First-principles data

Crystal & Space group & System & Theory & Remark & E_form [eV per atom] & experiment \\
\hline
cubic Sr2CdWO6 & - & - & DFT (LDA) & doubtful: it includes the strain energy of another functional's geometry & -2.78 & - \\
GaAlNSb & P3m1 & - & DFT-PBE & - & -0.07 & - \\
Au2ZnSnS4 & I-42m & - & PET-MAD-S 1.6 (machine-learned potential) & - & -0.33 & - \\
Al2TeS & Fmmm & - & DFT (LDA) & doubtful: it includes the strain energy of another functional's geometry & -0.39 & - \\
galena (PbS) & - & started as R3m & DFT-PBEsol & - & -0.55 & formation enthalpy = -100.4 kJ/mol (298 K) \\
tetragonal SiS2 & - & - & PBE+D3 & doubtful: it includes the strain energy of another functional's geometry & -0.73 & SiS2 (Ibam): formation enthalpy = -250.6 kJ/mol, or -0.8658 eV/atom (298 K) \\
YPt5 & P6/mmm & - & RPBE & - & -0.69 & - \\
ThPdSn & F-43m & - & MACE-MPA-0 (machine-learned potential) & - & -0.90 & - \\
Na11Li3Mn2O9 & P3 & - & PBE+U & - & -1.62 & - \\
YNbO4 & P-4m2 & - & SevenNet-l3i5 (machine-learned potential) & - & -2.85 & - \\
Zr4TiN5 & R-3m & - & DFT-PBEsol & - & -1.94 & - \\
AuCu3-type YTl3 & Pm-3m & - & DFT-PBEsol & - & -0.30 & - \\